First-principles data

Y4Sb2PBi (space group P4/mmm) | DFT (r2SCAN) | crystallographic density Dx 6.075 g cm⁻³ | mean NN distance 3.061 Å | lattice parameter a 6.121 Å | length of lattice vector c 6.122 Å | avg. distance from Sb to its 6 NNs 3.061 Å | avg. distance from P to its 6 NNs 3.061 Å
Pt4S3Se5, N substituting for Se (site 4 of 5) in a sheet, 20% N | hybrid DFT (HSE06) (remark: doubtful) | workfunction 5.22 eV
Sc5Ru4Ga (space group P4/mmm), neutral scandium vacancy defect (Vac(Sc)) (site 2 of 3), supercell of 40 atoms | DFT (r2SCAN) | mean outward relaxation of the nearest neighbours around the defect -0.051 Å | maximum host-atom displacement Δr_max 0.362 Å
KGdPdO3(100) surface (space group C2/m), film 12.5 angstroms in thickness | DFT (PBEsol) | magnetic moment 1.17 μ_B/atom
Sc5Pd4Au (space group P4/mmm) | PET-OMat-S (machine-learned potential) (remark: without LO-TO splitting) | ω_max(Γ) 243 1/cm
CdInSbSe, thin (11-20)-oriented layer, around 9 Å in thickness, indices relative to the ordered structure's axes, outermost Sb exchanged for Bi | DFT (PBEsol) | electron affinity (EA) 3.78 eV
TiGaF6 (space group R-3), Sn substituting for Ti, 1 in 4 | DFT (PBEsol) | density of states within about 0.4 eV of the Fermi energy 0.362 states/eV per atom | spin polarization around the Fermi energy 82.77 % | total spin magnetic moment of the cell 2 μ_B | maximum atom-resolved spin moment 0.514 μ_B
Na2CN2 (space group C2/m) | r2SCAN+D3(BJ) | E_form -0.64 eV atom⁻¹
CaCuSb(11-20) surface (space group P6_3/mmc), film 6.6 angstroms in thickness | r2SCAN+SOC | IP 4.29 eV
LaTl5Te4 (space group C2/m), (010) surface, 6.9 Å film | DFT (PBEsol) | surface energy γ 0.34 J/m2
Co3Ni3Cu(10-10) surface (space group P6_3/m), film 11.3 angstroms in thickness | DFT (LDA) (remark: doubtful: it includes the strain energy of another functional's geometry) | surface energy γ 3.33 J/m2
gamma-TiAl (space group P4/mmm), Zr substituting for Al, 1 in 16 | OFR2 | density of states within about 0.4 eV of the Fermi energy 0.895 states/eV per atom
Cu3Sn (space group I4/mmm), neutral copper vacancy defect (Vac(Cu)) (site 1 of 2), supercell of 32 atoms | r2SCAN+D3(BJ)-ATM | density of states within about 0.4 eV of the Fermi energy 0.246 states/eV per atom
Zr3VIn2C2 (space group P3m1) | DFT (r2SCAN) | E_form -0.71 eV atom⁻¹
MoSiC2 (space group P-4m2) | DFT (r2SCAN) | lattice parameter a 3.131 Å | length of lattice vector c 4.794 Å
Ti6CuAl (space group P-6m2), neutral native titanium interstitial (Ti(i)), supercell of 24 atoms | DFT (r2SCAN) | maximum host-atom displacement Δr_max 0.746 Å